Compound & Space group & Case & Functional & Ionisation energy [eV] & observed \\
\hline
MgSnAsP & Cc & (110) surface, ending in half a plane of As over Mg, from the bulk band edges & HSE06 hybrid DFT & 5.13 & - \\
yellow TlI(111) surface & - & outermost layer I, subsurface Tl, from the bulk band edges & r2SCAN+rVV10 & 5.75 & TlI (Cmcm): ionisation energy 5.6 eV (p-type) \\
Ba2InRuO6 & P-3m1 & (0001) surface, ending in half a plane of In over 3 O, from the bulk band edges & r2SCAN meta-GGA & 4.75 & - \\
MgHgZn2S4 (magnesium mercury zinc sulfide) & I-42m, #121 & (110) slab, outermost layer Zn2S2, subsurface MgHgS2, from the bulk band edges & HSE06 hybrid DFT & 6.84 & - \\
FeSnF6 & P-1 & (110) surface, ending in F over 2 F, from the bulk band edges & HSE06 hybrid DFT & 7.36 & - \\
HfSe2O6(10-2) surface & P21/c, #14 & outermost layer O, subsurface O and O, from the bulk band edges & HSE06 hybrid DFT & 8.98 & - \\
Ag3FeF8 (silver iron fluoride) & P1, #1 & (110) slab, outermost layer 2 F, subsurface F and F, from the bulk band edges & r2SCAN meta-GGA & 8.31 & - \\
ZrCaGeO5(110) surface & P-1, #2 & outermost layer 2 O, subsurface O, from the bulk band edges & r2SCAN meta-GGA & 7.34 & - \\